[r2SCANh] CdZn3S3Se (Amm2): theoretical largest eigenvalue gap in the neighborhood of the Fermi level = 2.212 eV, theoretical gap between the highest occupied and lowest unoccupied levels = 2.212 eV
[PET-OMAD-S (machine-learned potential)] Nb4AgAu11 (Fmm2), close pair: pair interaction energy (negative = attractive) = 0.023 eV
[r2SCAN] HfAsO4F (C2/m), neutral arsenic vacancy (V(As)), supercell of 28 atoms: theoretical largest eigenvalue gap in the neighborhood of the Fermi level = 1.592 eV, theoretical gap between the highest occupied and lowest unoccupied levels = 1.592 eV
[PBEsol] Ta2AlC MAX phase (P63/mmc), Cd substituting for Al, 1 in 8: substitution energy E_sub = 1.0 eV
[LDA] W3Se2Te4 (P3m1), substitutional nitrogen impurity at the selenium site (N(Se)) (site 2 of 2), 1 in every 8 substituted (remark: doubtful: the moment doesn't fit the electron count, so bands are partly filled on this k-mesh): total magnetic moment per cell = 0.617 μ_B, max. atomic spin moment m_s = 0.122 μ_B
[HSE06] CdZn4Te5(100) surface (I-4), 4.9 Å thick: electron affinity = 3.1 eV
[HSE06] SrLaCo (Cmcm), (100) surface, 5.9 Å film: theoretical bandgap energy = 0.0 eV
[PBEsol] CaMg5Ag2(100) surface (Immm), 5.4 Å thick: surface energy = 0.8 J m-2
[rev-vdW-DF2] Y3Ag2Al(10-10) surface (P-3m1), 17.5 Å thick (remark: doubtful: it includes the strain energy of another functional's geometry): surface energy = 1.3 J m-2
[r2SCAN] Ni5Si (P-62m), substitutional silver impurity at the nickel site (Ag(Ni)) (next to 9 Ni and 3 Si), 1 in every 30 substituted: substitution energy E_sub = 1.6 eV
[PBEsol] PbFCl-type CaHCl (P4/nmm), Se substituting for Cl, 1 in 16: theoretical largest eigenvalue gap in the neighborhood of the Fermi level = 2.700 eV, theoretical gap between the highest occupied and lowest unoccupied levels = 0.438 eV
[GAM] InGaSe2 (P4/mmm): cell volume per atom = 26 Å3/atom
[r2SCAN] Ta4NbC4 (I4/m), (001) surface, 6.7 Å film: surface energy = 1.9 J m-2
[PBEsol] VPtB (Cmcm): Debye temperature derived from elastic moduli = 420.3 K
[r2SCAN] AlB2N3 (P63mc), substitutional zinc impurity at the aluminum site (Zn(Al)), 12.5% Zn doping (remark: doubtful): total magnetic moment per cell = 0.360 μ_B, max. atomic spin moment m_s = 0.071 μ_B
[vdW-DF3-opt1] Si2C3 (Cm): theoretical bandgap energy = 0.7 eV